compound  case  theory  remark  result
an N vacancy with added F near the interface of Si3N4 on the polar faces of Al0.25Ga0.75N  1.4 Å into the Al0.25Ga0.75N from interface 1, the metal face, (0001), of Al0.25Ga0.75N against Si3N4  HSE06 hybrid DFT  one site in one model; this method missed its lab check  A_iso(69Ga) of the atom with the highest spin population, q = +1 1821.9 MHz
V_O–F complex near the SiO2/polar Al0.25Ga0.75N interface  1.0 Å into a-SiO2 from interface 1, where SiO2 meets the metal-polar (0001) face of Al0.25Ga0.75N  HSE06 hybrid DFT  one site in one model; this method missed its lab check  A_iso(69Ga) of the atom with the highest spin population, q = 0 3442.7 MHz
missing nitrogen atom near the interface of Al0.5Ga0.5N coherently grown on GaN(0001)  in GaN, 1.6 Å from interface 1 (GaN (0001), Ga face, against Al0.5Ga0.5N), 4 Ga neighbours  HSE06 hybrid DFT  one site in one model; this method missed its lab check  A_iso(69Ga) of the atom with the highest spin population, q = +2 74.2 MHz
missing arsenic atom near the interface of In0.5Al0.5As coherently grown on In0.5Ga0.5As(001)  In0.5Ga0.5As side of interface 2, d = 9.5 Å, NN = 2 Ga + 2 In  HSE06 hybrid DFT  one site in one model; this method missed its lab check  A_iso(69Ga) of the atom with the highest spin population, q = -2 813.8 MHz
interstitial H near the interface of non-crystalline SiO2 on β-Ga2O3(-201)  5.2 Å into the β-Ga2O3 from interface 2, bonded to 1 O at charge +1, bonded to 2 Ga at charge -1  HSE06 hybrid DFT  one site in one model; the H stays a proton, with its electrons on the stack's own atoms; this method missed its lab check  A_iso(69Ga) of the atom with the highest spin population, q = 0 2227.4 MHz